DFT results

gaseous Ta(OMe)2⁺ (triplet, cation of: dimethoxotantalum) was studied in ωB97X-D3(BJ) (remark: a ground state's spin is unsure), where its center–ligand internuclear distance R(Ta–O) equals 1.819 Å and its O-Ta-O bond angle equals 133 deg.
gaseous TaO2H⁻ (doublet, anion of: hydridodioxotantalum) was studied in ωB97X-D3(BJ), where its center–ligand internuclear distance R(Ta–O) equals 1.762 Å, its R_Ta–H equals 1.858 Å, its H–Ta–O valence angle equals 111 deg and its O-Ta-O bond angle equals 112 deg.
gaseous TaO(NH2)3⁻ (doublet, anion of: triamidooxotantalum) was studied in ωB97X-D3(BJ) (remark: the ion is at best metastable), where its R_Ta–O equals 1.768 Å, its minimum center–ligand bond length r(Ta–N) equals 2.050 Å, its longest Ta–N distance from the central atom to a ligand equals 2.081 Å, its minimum bond angle θ(N–Ta–N) equals 83 deg, its max. bond angle N-Ta-N equals 116 deg and its smallest ∠(N–Ta–O) equals 109 deg.
Within B3LYP-D4/C-PCM, the third intermediate in the aqueous cleavage of the Ta-O bond of TaO(OH)2-OTaO(OH)2 (a cluster model of Ta2O5) by HO2⁻ (keeping its O-O bond) (3 further explicit waters, etchant at 1 mol/L, a path on which the metal first binds the new group; at this point: with the bond whole and a new group other than water on the metal) is found to have a Ta–O distance to the leaving group of 2.214 Å.
Within B3LYP-D4/C-PCM, the third transition state in the aqueous cleavage of the Ta-O bond of TaO(OH)2-OTaO(OH)2 (a cluster model of Ta2O5) by HO2⁻ (keeping its O-O bond) (3 further explicit waters, etchant at 1 mol/L, a path on which the metal first binds the new group; at this point: Ta-O forms and 2 H transfers) is found to have a Ta–O distance to the leaving group of 2.175 Å, an absolute value of the imaginary frequency of 180 cm-1, a d(Ta–O) of the forming bond of 2.077 Å and an angle between the forming bond and the leaving-group bond of 87 deg.
the first intermediate in the aqueous cleavage of the Ta-O bond of TaO(OH)2-OTaO(OH)2 (a cluster model of Ta2O5) by HF2⁻ with NH4⁺ (3 further explicit waters, etchant at 1 mol/L, its parts already together, a path on which the metal first binds the new group; at this point: with the bond whole and a new group other than water on the metal) was studied in B3LYP-D4/C-PCM, where its Ta–O distance to the leaving group equals 1.884 Å, its Ta-F bond length (entering group) equals 1.980 Å and its angle between the newly formed bond and the leaving-group bond equals 170 deg.
Within B3LYP-D4/C-PCM, the first intermediate in the aqueous cleavage of the Ta-O bond of TaO(OH)2-OTaO(OH)2 (a cluster model of Ta2O5) by two HF (3 further explicit waters, etchant at 1 mol/L, its parts already together, a path on which the metal first binds the new group; at this point: with the bond whole and a new group other than water on the metal) is found to have a Ta–O distance to the leaving group of 1.956 Å, a Ta-F bond length (entering group) of 1.967 Å and an angle between the newly formed bond and the leaving-group bond of 88 deg.
Within B3LYP-D4/C-PCM, the first transition state in the aqueous cleavage of the Ta-O bond of TaO(OH)2-OTaO(OH)2 (a cluster model of Ta2O5) by two HF (3 further explicit waters, etchant at 1 mol/L, its parts already together, a path on which the metal first binds the new group; at this point: Ta-F forms and H transfer) is found to have a Ta–O distance to the leaving group of 1.928 Å, an absolute value of the imaginary frequency of 105 cm-1, a d(Ta–F) of the forming bond of 3.208 Å and an angle between the forming bond and the leaving-group bond of 74 deg.
gaseous Ta(O)Me2⁺ (singlet, cation of: dimethyloxotantalum) was studied in ωB97X-D3(BJ), where its R_Ta–O equals 1.675 Å, its center–ligand internuclear distance R(Ta–C) equals 2.090 Å, its C-Ta-C bond angle equals 101 deg and its C–Ta–O valence angle equals 101 deg.
gaseous Ta(OH)2⁺ (triplet, cation of: dihydroxotantalum) was studied in ωB97X-D3(BJ) (remark: a ground state's spin is unsure), where its center–ligand internuclear distance R(Ta–O) equals 1.827 Å and its O-Ta-O bond angle equals 136 deg.
the first transition state in the aqueous cleavage of the Ta-O bond of TaO(OH)2-OTaO(OH)2 (a cluster model of Ta2O5) by HO2⁻ (keeping its O-O bond) (3 further explicit waters, etchant at 1 mol/L, a path on which the metal first binds the new group; at this point: Ta-O forms) was studied in B3LYP-D4/C-PCM, where its Ta–O distance to the leaving group equals 2.090 Å, its absolute value of the imaginary frequency equals 91 cm-1, its d(Ta–O) of the forming bond equals 3.066 Å and its angle between the forming bond and the leaving-group bond equals 83 deg.
the TS1 structure on the aqueous-phase pathway for Ta–O scission of TaO(OH)$_{2}$-OTaO(OH)$_{2}$ (a molecular model of Ta$_{2}$O$_{5}$) by the H$_{2}$PO$_{4}$⁻ anion (3 further explicit waters, etchant at 1 mol/L, a path on which the metal first binds the new group; at this point: Ta-O forms) was studied in B3LYP-D4/C-PCM, where its Ta–O distance to the leaving group equals 1.970 Å, its absolute value of the imaginary frequency equals 90 cm-1, its d(Ta–O) of the forming bond equals 3.016 Å and its angle between the forming bond and the leaving-group bond equals 75 deg.